DFT results

With TASK, we obtain for V_Ga near the SiO2/GaN interface on the polar faces of GaN (3.9-Å depth in GaN relative to interface 2, (000-1) (N-polar) GaN face adjoining SiO2, bonded to 4 N atoms) (remark: one site in one model; the same calculation in HSE06 missed its lab check) a transition level above valence band of GaN (0/-1) of 0.76 eV and a transition level above valence band of GaN (-1/-2) of 1.24 eV.
With HISS, we obtain for an unsaturated bond on a Si atom bonded to three N atoms, close to the interface of Si3N4 on GaN(1-100) (at a depth of 5.0 Å in amorphous Si3N4 from interface 2) (remark: one site in one model; a metastable level in HSE06; the same calculation in HSE06 missed its lab check) a transition level above valence band of GaN (+1/0) of 3.88 eV and a transition level above valence band of GaN (0/-1) of 3.82 eV.
Calculations on C_Ga near the Al2O3/GaN(0001) interface (3.3 Å deep in GaN, interface 1, Ga-face (0001) GaN/Al2O3) with HISS (remark: one site in one model; a metastable level in HSE06; the same calculation in HSE06 missed its lab check) yield a transition level above valence band of GaN (+2/+1) of 0.93 eV, a transition level above valence band of GaN (+1/0) of 3.39 eV and a transition level above valence band of GaN (0/-1) of 3.65 eV.
With DFT (r2SCAN), we obtain for an O vacancy with added N near the interface of Al2SiO5 on GaN(0001) (0.8 Å into the amorphous Al2SiO5 from interface 1, the Ga face, (0001), of GaN against Al2SiO5) (remark: one site in one model; a metastable level in HSE06; the same calculation in HSE06 missed its lab check) a transition level above valence band of GaN (+2/+1) of 1.10 eV.